Formula, Space group, Case, experimental value, Functional, Result
GeSi3Zr4, Pm, -, -, DFT (r2SCAN), calculated density 6.038 g/cc; nearest-neighbor distance averaged over all atoms 2.623 angstrom; lattice parameter along the a axis 5.338 angstrom; cell parameter along the b axis 3.819 angstrom; lattice parameter c 7.039 angstrom; conventional unit-cell parameter β 90.06 deg
Ca2GePd2Ru2Si3, C2, -, -, DFT (r2SCAN), calculated density 6.296 g/cc; nearest-neighbor distance averaged over all atoms 2.547 angstrom; lattice parameter along the a axis 5.807 angstrom; cell parameter along the b axis 10.20 angstrom; lattice parameter c 5.809 angstrom; conventional unit-cell parameter β 90.25 deg
CaMoO4, Cmcm, -, "CaMoO4 (powellite, tetragonal, I41/a): density 4.256 g/cm³ (X-ray)", DFT (PBEsol), calculated density 3.829 g/cc; nearest-neighbor distance averaged over all atoms 1.860 angstrom; lattice parameter along the a axis 7.330 angstrom; cell parameter along the b axis 6.494 angstrom; lattice parameter c 7.290 angstrom; mean bond length between the Ca site and its 8 nearest neighbours 2.492 angstrom
Sc2Te3, R-3c, -, Sc2Te3 (hexagonal): density 5.29 g/cm³ (298 K), hybrid DFT (HSE06), calculated density 5.175 g/cc; nearest-neighbor distance averaged over all atoms 2.906 angstrom; lattice parameter along the a axis 7.266 angstrom; lattice parameter c 19.90 angstrom; avg. distance from Te to its 4 NNs 2.919 angstrom
Au4Ba4BiSb3, P-43m, -, -, DFT (r2SCAN), calculated density 8.093 g/cc; nearest-neighbor distance averaged over all atoms 3.160 angstrom; lattice parameter along the a axis 7.320 angstrom; mean bond length between the Ba site and its 4 nearest neighbours 3.170 angstrom
BeO, F-43m, (001) plane strained biaxially by +1.5%, unstrained BeO (P63mc): density 3000 kg/m³ (300 K), DFT (r2SCAN), calculated density 2.975 g/cc; nearest-neighbor distance averaged over all atoms 1.655 angstrom; shortest Be–neighbor distance in the first coordination shell 1.655 angstrom; longest Be–neighbour distance in the first coordination sphere 1.655 angstrom; strain component in the direction normal to (001) -1.317 %
NaSScSe, P3m1, -, -, DFT (PBEsol), calculated density 3.184 g/cc; nearest-neighbor distance averaged over all atoms 2.627 angstrom; lattice parameter along the a axis 3.844 angstrom; lattice parameter c 7.296 angstrom; mean bond length between the Na site and its 4 nearest neighbours 2.796 angstrom
NNbV, P4/nmm, -, -, DFT (r2SCAN), calculated density 7.507 g/cc; nearest-neighbor distance averaged over all atoms 2.101 angstrom; lattice parameter along the a axis 3.067 angstrom; lattice parameter c 7.424 angstrom; average distance from the V site to its first coordination shell 2.059 angstrom
AlGaS2Se2Sr, Ama2, -, -, DFT (r2SCAN), calculated density 3.780 g/cc; nearest-neighbor distance averaged over all atoms 2.437 angstrom; lattice parameter along the a axis 10.84 angstrom; cell parameter along the b axis 10.75 angstrom; lattice parameter c 6.127 angstrom; avg. distance from Ga to its 4 NNs 2.357 angstrom
SSb2Zr2, I4/mmm, -, -, DFT (r2SCAN), calculated density 4.027 g/cc; nearest-neighbor distance averaged over all atoms 2.568 angstrom; lattice parameter along the a axis 5.571 angstrom; lattice parameter c 12.17 angstrom; mean bond length between the Sb site and its 4 nearest neighbours 2.866 angstrom
B2 CoTi, -, -, a = 2.994 Å (cubic), DFT (r2SCAN), calculated density 6.648 g/cc; nearest-neighbor distance averaged over all atoms 2.588 angstrom; lattice parameter along the a axis 2.988 angstrom; mean bond length between the Ti site and its 12 nearest neighbours 2.721 angstrom
Au2In3Sb, R3m, -, -, DFT (r2SCAN), calculated density 9.750 g/cc; nearest-neighbor distance averaged over all atoms 2.847 angstrom; lattice parameter along the a axis 4.666 angstrom; lattice parameter c 23.31 angstrom; mean bond length between the Sb site and its 4 nearest neighbours 2.895 angstrom
AgCuMg6, I4/mmm, -, -, DFT (r2SCAN), calculated density 3.381 g/cc; nearest-neighbor distance averaged over all atoms 2.865 angstrom; lattice parameter along the a axis 4.654 angstrom; lattice parameter c 14.39 angstrom; mean bond length between the Cu site and its 8 nearest neighbours 2.785 angstrom
GeHfN2O, Cm, -, -, DFT (r2SCAN), calculated density 5.613 g/cc; nearest-neighbor distance averaged over all atoms 1.831 angstrom; lattice parameter along the a axis 11.36 angstrom; cell parameter along the b axis 3.220 angstrom; lattice parameter c 5.397 angstrom; conventional unit-cell parameter β 117.8 deg
MgPd3Pt2, P-3m1, -, -, DFT (r2SCAN), calculated density 13.29 g/cc; nearest-neighbor distance averaged over all atoms 2.672 angstrom; lattice parameter along the a axis 4.429 angstrom; lattice parameter c 5.395 angstrom; mean bond length between the Pt site and its 14 nearest neighbours 2.884 angstrom
CoMn2Ru3Sn2, Fmmm, -, -, DFT (r2SCAN), calculated density 9.975 g/cc; nearest-neighbor distance averaged over all atoms 2.675 angstrom; lattice parameter along the a axis 6.287 angstrom; cell parameter along the b axis 8.657 angstrom; lattice parameter c 8.679 angstrom; avg. distance from Co to its 14 NNs 2.854 angstrom
Mg4SSe2Te, C2/m, -, -, DFT (r2SCAN), calculated density 4.052 g/cc; nearest-neighbor distance averaged over all atoms 2.693 angstrom; lattice parameter along the a axis 12.96 angstrom; cell parameter along the b axis 3.911 angstrom; lattice parameter c 6.819 angstrom; conventional unit-cell parameter β 100.2 deg
AlB2-type B2Nb, P6/mmm, -, "density 7 g/cm³ (ε, hexagonal, theoretical density), a = 3.086, c = 3.318 Å (AlB2 type)", DFT (r2SCAN), calculated density 6.867 g/cc; nearest-neighbor distance averaged over all atoms 2.008 angstrom; lattice parameter along the a axis 3.102 angstrom; lattice parameter c 3.323 angstrom; avg. distance from Nb to its 12 NNs 2.443 angstrom
AlCl4Cu, I-4, -, -, hybrid DFT (HSE06), calculated density 2.346 g/cc; nearest-neighbor distance averaged over all atoms 2.185 angstrom; lattice parameter c 9.990 angstrom; mean bond length between the Cu site and its 4 nearest neighbours 2.360 angstrom
Lu3MgN, Pm-3m, -, -, DFT (r2SCAN), calculated density 8.867 g/cc; nearest-neighbor distance averaged over all atoms 2.558 angstrom; lattice parameter along the a axis 4.725 angstrom; mean bond length between the Lu site and its 2 nearest neighbours 2.362 angstrom
CoCu2Sn2, P-6m2, -, -, DFT (r2SCAN), calculated density 8.767 g/cc; nearest-neighbor distance averaged over all atoms 2.509 angstrom; lattice parameter along the a axis 4.263 angstrom; lattice parameter c 5.097 angstrom; mean bond length between the Co site and its 11 nearest neighbours 2.647 angstrom
AgAuLaPd2Pt, Cm, -, -, DFT (r2SCAN), calculated density 12.45 g/cc; nearest-neighbor distance averaged over all atoms 2.855 angstrom; avg. distance from Pt to its 6 NNs 2.721 angstrom; avg. distance from Au to its 6 NNs 2.714 angstrom
BrCaCl3InTl, Cm, -, -, DFT (r2SCAN), calculated density 3.978 g/cc; nearest-neighbor distance averaged over all atoms 2.836 angstrom; lattice parameter along the a axis 13.75 angstrom; cell parameter along the b axis 4.151 angstrom; lattice parameter c 8.837 angstrom; conventional unit-cell parameter β 115.5 deg
Cu3NiTi4, P4mm, -, -, DFT (r2SCAN), calculated density 6.584 g/cc; nearest-neighbor distance averaged over all atoms 2.551 angstrom; lattice parameter along the a axis 4.351 angstrom; lattice parameter c 5.873 angstrom; mean bond length between the Ni site and its 14 nearest neighbours 2.760 angstrom